First-principles data

formula & space group & system & method & E_strain [meV per atom] & average of the two in-plane principal stresses (tension taken as positive) [GPa] \\
\hline
B7N6P & I-4m2 & +2.25% biaxial strain in the (001) plane & PET-OMAD-S (machine-learned potential) & 12.58 & 13.33 \\